Computed values

| Formula | Symmetry | Theory | Remark | Enthalpy of mixing ΔH_mix from the F-43m end members GaN and GaAs [meV atom⁻¹] |
|---|---|---|---|---|
| Ga4As3N | P-43m, #215 | PBE+D3(BJ) | doubtful: it includes the strain energy of another functional's geometry | 194.7 |